Calculated properties

Q: What does r2SCAN+rVV10 give for Ga2 Sr1 Te4 (Cccm, no. 66)?
A: The donor level depth EC − ED (hydrogenic model) is 23.6 meV, the effective donor Bohr radius aD is 25.3 Å and the ε_static (point-charge screening) is 12.1.

Q: What does derived from a search for surface states (r2SCAN+rVV10) give for Ba1 Cu2 O2 (I4₁/amd, no. 141)?
A: The surface band gap as a percentage of the bulk gap at the semi-local level is 85 %.

Task: estimate the r²SCAN result for Cu3 La4 Si1 (Pm, no. 6).
Answer: volume per atom 25.1 Å³/atom

Task: estimate the r2SCAN+rVV10 result for Cu2 Ga1 Te3 (Cc, no. 9).
Answer: net spin moment 0.00 μB per atom